Simulation summary

Formula; Symmetry; Theory; Atomic volume [Å³/atom]
In2AlGaPAs3; Pmm2, no. 25; HISS; 24.4